Computed values

Within r2SCAN+rVV10//rev-vdW-DF2, the reaction CH₃OH* → CH₃O* + H* on Ir(211) precovered with 1.6 hfac per nm² (1.82 nm² cell, hfac: hexafluoroacetylacetonate) (remark: the same calculation in rev-vdW-DF2 missed its lab check on clean surfaces' barriers; any barrier to entering the layer is left out) is found to have an energy of the transition state relative to the gas-phase reactant of -0.78 eV.
the reaction Ru(cod)(CO)3* → Ru(cyclo[CCH2CH2CHCHCH2CH2CH])(CO)3* + H* on Ru(0001) precovered with 7.5 NH per nm² (1.59 nm² cell, cod: 1,5-cyclooctadiene) was studied in RPBE//rev-vdW-DF2 (remark: the layer has a lower arrangement that the search missed; the barrier may be too high, as the path starts above the reactants' lowest state; the saddle has no imaginary mode on a rigid slab), where its energy of the transition state relative to the gas-phase reactant equals 1.46 eV and its energy of the transition state less that on the clean surface, both relative to the gas equals 2.12 eV.